First-principles data

compound & symmetry & system & theory & N↑ − N↓ summed over all Fe atoms [electrons] & N↑ − N↓ summed over all Ga atoms [electrons] & N↑ − N↓ summed over all N atoms [electrons] & N↑ − N↓ summed over all Sn atoms [electrons] \\
\hline
wurtzite GaN & P6$_{3}$mc & defect pair of a Sn dopant on a Ga site and a Fe dopant on a Ga site, spin-5/2 center with charge +1, near-Cs symmetry & r²SCAN on HSE06 geometries & 3.99 & 0.12 & 0.88 & 0.01 \\